{"formula": "CaMgSi", "sg": "Pnma", "xc": "PET-OMAD-S (machine-learned potential)", "remark": "without LO-TO splitting", "highest optical phonon frequency at Γ [cm^-1]": 290}
{"formula": "K3H2F", "sg": "Immm, no. 71", "case": "at 1.5 GPa", "xc": "optB88-vdW", "remark": "without LO-TO splitting", "highest optical phonon frequency at Γ [cm^-1]": 773}
{"formula": "GaIn4N3As2", "sg": "R3m, no. 160", "xc": "r2SCAN meta-GGA", "remark": "without LO-TO splitting", "highest optical phonon frequency at Γ [cm^-1]": 539}
{"formula": "BeCd3Se4 (beryllium cadmium selenide)", "sg": "I-42m, no. 121", "case": "lattice parameters set to BeZn3Se4 values", "xc": "GGA-PBEsol", "remark": "without LO-TO splitting", "highest optical phonon frequency at Γ [cm^-1]": 613}
{"formula": "Sr3Ag2Zn2P4 (strontium silver zinc phosphide)", "sg": "P-3m1, no. 164", "xc": "r2SCAN meta-GGA", "remark": "without LO-TO splitting", "highest optical phonon frequency at Γ [cm^-1]": 297}
{"formula": "tungsten(IV) oxide", "sg": "R3m, no. 160", "xc": "optB88-vdW", "remark": "without LO-TO splitting", "highest optical phonon frequency at Γ [cm^-1]": 710}
{"formula": "LaBi4AgS8 (lanthanum bismuth silver sulfide)", "sg": "R3m, no. 160", "xc": "r2SCAN meta-GGA", "remark": "without LO-TO splitting", "highest optical phonon frequency at Γ [cm^-1]": 307}
{"formula": "intermetallic MoPt2", "sg": "Immm, no. 71", "case": "-1% [100] uniaxial strain", "xc": "GGA-PBEsol", "remark": "without LO-TO splitting", "highest optical phonon frequency at Γ [cm^-1]": 187}
{"formula": "intermetallic ZnGaAl", "sg": "F-43m, no. 216", "xc": "r2SCAN meta-GGA", "remark": "without LO-TO splitting", "highest optical phonon frequency at Γ [cm^-1]": 232}
{"formula": "Al2PSb", "sg": "Pmc21, no. 26", "case": "(001)-plane biaxial strain: -1%", "xc": "GGA-PBEsol", "remark": "without LO-TO splitting", "highest optical phonon frequency at Γ [cm^-1]": 427}
{"formula": "intermetallic Sc2RhPt", "sg": "P4/mmm, no. 123", "xc": "MACE-MPA-0 (machine-learned potential)", "remark": "without LO-TO splitting", "highest optical phonon frequency at Γ [cm^-1]": 260}
{"formula": "CdWN2 (cadmium tungsten nitride)", "sg": "P63mc, no. 186", "case": "lattice parameters set to ZnWN2 values", "xc": "PET-OMat-S (machine-learned potential)", "remark": "without LO-TO splitting", "highest optical phonon frequency at Γ [cm^-1]": 996}
{"formula": "Sc2RuP (scandium ruthenium phosphide)", "sg": "Amm2, no. 38", "xc": "PET-OMAD-S (machine-learned potential)", "remark": "doubtful: it relaxed to a cell whose proportions differ from the given one's by over 8%; without LO-TO splitting", "highest optical phonon frequency at Γ [cm^-1]": 309}
{"formula": "BeSrSbH", "sg": "P3m1, no. 156", "case": "+3% [0001] uniaxial strain, lateral dimensions fixed", "xc": "SOGGA11", "remark": "without LO-TO splitting", "highest optical phonon frequency at Γ [cm^-1]": 1406}
{"formula": "InGa2Al2N5", "sg": "R3m", "xc": "GGA-PBEsol", "remark": "without LO-TO splitting", "highest optical phonon frequency at Γ [cm^-1]": 775}
{"formula": "Zr3PdCu2Al3", "sg": "P-62m", "xc": "HSE06 hybrid DFT", "remark": "without LO-TO splitting", "highest optical phonon frequency at Γ [cm^-1]": 339}